| Crystal | System | Theory | Remark | BE(Hf 4f7/2) relative to E_vac of the surface prior to adsorption (single-line experimental calibration) [eV] |
|---|---|---|---|---|
| monoclinic HfO2(-111) fluorinated to 18.3 F atoms/nm² | surface Hf atom (bonded to 3 O and 4 F, and to O of the adsorbate; 2.2 Å below the adsorbate-free surface's top heavy atom) beside intact adsorbed O3, θ = 0.76 nm⁻² | r2SCAN ΔSCF on r2SCAN+rVV10 geometries | its lab check passed, but had no case like this; the surface is metastable, as it has a lower form; its calibration, in a metal, may not carry over; less sure for a transition metal in a compound | 24.87 |